Simulation summary

compound; symmetry; theory; remark; highest zone-center phonon frequency [cm-1]
ZnScCrO₄; Imma; r2SCAN+U; without LO-TO splitting; 666
Cs₂Fe₂P₃O₈F₇; Aea2; r2SCAN+U; "has imaginary modes; without LO-TO splitting"; 1301